DFT results

compound  system  theory  remark  result
the reaction Al(Me-amd)(CH3)2* → Al(CH3)2* + Me-amd* on Ni(111)  Me-amd: N,N'-dimethylacetamidinate  harmonic transition-state theory on RPBE//rev-vdW-DF2  the reactant is unbound in this method, so this means little  log10(k1/s⁻¹), forward step, T = 200 °C 8.7; log10(k1/s⁻¹), forward step, T = 300 °C 9.5; log10(k1/s⁻¹), forward step, T = 400 °C 10.1
*CH₃N → *CH₃ + *N on the Al/Ni-terminated NiAl(110) facet  -  harmonic transition-state theory on optB88-vdW//rev-vdW-DF2  the same calculation in rev-vdW-DF2 missed its lab check on barriers  log10(k1/s⁻¹), forward step, T = 200 °C -6.8; log10(k1/s⁻¹), forward step, T = 300 °C -3.2; log10(k1/s⁻¹), forward step, T = 400 °C -0.7; 300 °C reverse rate constant per site at unit coverages, log10(k/s⁻¹) 2.1
surface reaction TaCl₅_ads + H_ads → TaCl₄_ads + HCl_ads on Al-terminated Al₃Ta(110)  -  optB88-vdW//rev-vdW-DF2  the same calculation in rev-vdW-DF2 missed its lab check; only an estimate, as no saddle converged  transition-state energy relative to the separately adsorbed reactants 0.82 eV
an isolated pair of neutral Sr and Pt atoms  lowest electronic state found, classical scattering by the repulsive part of the potential, by centre-of-mass energy  scalar-relativistic Hartree-Fock  not checked against measurements  cross section for momentum transfer at an energy of 100 eV 5.04 Å²; cross section for momentum transfer at an energy of 300 eV 3.33 Å²; cross section for momentum transfer at an energy of 1000 eV 1.94 Å²; cross section for momentum transfer at an energy of 3000 eV 1.07 Å²
gaseous Hf(iPr)Cl3  name: trichloro(isopropyl)hafnium  ωB97X-D3(BJ)  -  centre-to-ligand Hf–C distance 2.169 Å; centre-to-ligand Hf–Cl distance 2.334 Å; angle subtended at Hf by C and Cl 105 °; narrowest Cl–Hf–Cl angle 113 °; widest Cl–Hf–Cl angle 114 °
amorphous InGaZnO₄ quenched at 3 K/ps  O atom (bonded to 1 In and 2 Ga at 1.89 to 2.09 Å), melt-quench model no. 8, without defects  LAK on r2SCAN geometries  such values missed their lab check; a learned potential made the glass  ¹⁷O quadrupolar coupling constant C_Q 3.49 MHz
pristine Mo(110)  surface Mo atom (bonded to 10 Mo, and to F of the adsorbate; level with the adsorbate-free surface's top heavy atom; one of 7 alike) beside the adsorbed product of the step WF4* → WF3* + F* (earlier: WF6 dissociates at its bond to F, then the fragment gives F to the face), surface coverage 0.89 nm⁻²  RPBE ΔSCF on r2SCAN+rVV10 geometries  its lab check passed, but had no case like this; the product may have lower forms  BE(Mo 3d5/2) relative to the Fermi edge with single-line experimental calibration 227.79 eV; Mo 3d5/2 chemical shift referenced to the substrate's own Mo 3d5/2 line -0.10 eV
gaseous CClBr2I  name: dibromochloroiodomethane  ωB97M-V//ωB97X-D3(BJ)  -  I 5p character of the excess-electron orbital in the relaxed anion 34 %; C 2p character of the excess-electron orbital in the relaxed anion 25 %; C 2s character of the excess-electron orbital in the relaxed anion 15 %; Br 4p character of the excess-electron orbital in the relaxed anion 15 %; Cl 3p character of the excess-electron orbital in the relaxed anion 6 %; share of the attached electron's orbital in the relaxed anion not accounted for by the isolated atoms' occupied shells 4 %
reaction PH₂(a) → PH(a) + H(a) on PtSi(011), Si termination, b < a < c axis convention  -  rev-vdW-DF2  this method missed its lab check; the barrier may be too low, as DFT didn't follow the whole path  activation energy from the adsorbed reactant 0.82 eV
[Sc(H₂O)₇]³⁺ dissolved in water  capped octahedral, singlet  ωB97M-V/SMD//B3LYP-D4 with no outer waters  -  minimum scandium–water Wiberg bond index 0.33; greatest Sc–Ow Wiberg index among the water ligands 0.38
N vacancy near the SiO₂/Si₃N₄ interface  5.8 Å deep in amorphous Si₃N₄ measured from interface 1, site bonded to 3 Si atoms, Fermi level at its own VBM, N₂ molecules as reservoir  HSE  one site in one model; includes a wider rearrangement of the stack; not converged with the cell's size; not checked against measurements  E^f (q = +3) 0.22 eV
wet-chemical oxidation of the Si-H bond in Si(OH)F₂-H with an aqueous H₂O₂ solution  3 extra explicit H2O, [etchant] = 1 M, multistep oxidation pathway  r2SCAN-D4/SMD//B3LYP-D4  this method missed its lab check  ΔG‡ at 25 °C (maximum rise in G from the reactants or any prior minimum) 48.5 kJ/mol; per-bond log10 TST rate (rate in s⁻¹) for 1 M etchant at T = 25 °C 4.3